- bare Ge(100) slab with p(2×2) dimer buckling, N atom (in NH; bonded to H, and to 2 Ge of the surface) of reacted NH (inserted into a surface Ge-Ge bond), surface coverage 0.78 nm⁻²: HSE06 ΔSCF on r²SCAN+rVV10 geometries (remark: other products may be lower) N 1s binding energy (referenced to the vacuum level of the adsorbate-free surface, calibrated to one measured line) 401.84 eV